Calculated properties

Within HSE06 ΔSCF on r2SCAN+rVV10 geometries, a surface Hf atom (bonded to 3 O and 3 F, and to N of the adsorbate; 2.6 Å below the adsorbate-free surface's top heavy atom) beside intact adsorbed HfCp(NMe2)3 on amorphous HfO<sub>2</sub> bearing 6.7 fluorine atoms per square nanometer (areal coverage of 0.84 per square nanometer) (remark: its lab check passed, but had no case like this; one small patch, and a learned potential made the glass; the surface is metastable, as it has a lower form; its calibration, in a metal, may not carry over; less sure for a transition metal in a compound) is found to have a core-level Hf 4f7/2 binding energy (from the vacuum level of the adsorbate-free surface, calibrated to one measured line) of 22.60 eV.